Computed values

Dy0.6Si0.4O1.7 on SiGe3 by dielectric-dependent PBE0 (remark: a learned potential made the glass; this method failed its lab check; 4f levels left out) → calculated gate dielectric bandgap 6.920 eV